Calculated properties

* M-phase (P21/c) ZrO₂ (111) film with 6 layers of metal ions and vacuum on both sides, bare, doped with 2 Gd for Zr and 1 O vacancy per 49 Å² cell, dopants in the middle layers: LDA on r²SCAN+rVV10 geometries (remark: not checked against measurements) ΔE_sol (host + bixbyite Gd₂O₃ → doped host + monoclinic ZrO₂) 0.622 eV per Gd, vacuum-level step change abs(ΔE_vac(doped) − ΔE_vac(undoped)) 0.23 eV
* M-phase (P21/c) HfO₂ (111) film with 6 layers of metal ions and vacuum on both sides, bare, doped with 2 Gd for Hf and 1 O vacancy per 49 Å² cell, dopants in the middle layers: one-shot HSE06 on r²SCAN+rVV10 orbitals and geometries (remark: not checked against measurements) ΔE_sol (host + bixbyite Gd₂O₃ → doped host + monoclinic HfO₂) 0.702 eV per Gd
* M-phase (P21/c) Hf₀.₅Zr₀.₅O₂ (1̄11) film with 6 layers of metal ions and vacuum on both sides, Hf and Zr in alternate planes, with 2 H2O taken up on each face, doped with 2 Gd for Hf and 1 O vacancy per 44 Å² cell, dopants in the outermost cation layer at the face with the higher vacuum level before doping: one-shot HSE06 on r²SCAN+rVV10 orbitals and geometries (remark: not checked against measurements) ΔE_sol (host + bixbyite Gd₂O₃ → doped host + monoclinic HfO₂) -0.194 eV per Gd